DFT results

DFT-PBEsol predicts that a (1 0 0)-oriented surface of Ga1 La1 O4 Sr1 in I4mm, No. 107 (9.6 Å film) has an ionization potential of 4.5 eV.

DFT-PBEsol gives the (100) surface of Zn2Ge3O8 in C2/m (9.6 Å film) an ionization potential of 6.6 eV.

DFT-HSE06 gives a (112̄0)-oriented film of As2 Pt1 Y2 (about 8 Å thick (on the ordered crystal's own axes), with Ni for the outermost Pt) an ionization potential of 3.7 eV.

DFT (LDA) predicts that a (0 0 1)-oriented surface of Mg1 O6 Si2 Sn1 in C2/c, No. 15 (5.1 Å film) has an ionization potential of 7.0 eV.

HISS gives a sheet of Mo2SSe2Te in Cm (1 layer) (remark: doubtful) an ionization potential of 5.4 eV.

DFT-HSE06 predicts that a (0 1 0)-oriented surface of Ba1 Ga1 O5 Ta1 in C2/c, No. 15 (9.4 Å film) has an ionization potential of 5.9 eV.

DFT-PBEsol predicts that a (1 1 0)-oriented surface of Ac1 H1 O1 in F4̄3m, No. 216 (10.3 Å film) has an ionization potential of 4.0 eV.

DFT (LDA) predicts that a (1 0 0)-oriented surface of As2 Ba1 Mg2 in I4/mmm, No. 139 (8.6 Å film) has an ionization potential of 4.1 eV.